Formula, Space group, Case, Method, Volume [Å³ per atom]
Mn2TiS4, Cm, +0.8% biaxial strain in the (001) plane, DFT (r2SCAN), 18.8
Ga3Al3N4P2, P3m1, -1.5% uniaxial strain along [11-20], DFT (r2SCAN), 13.4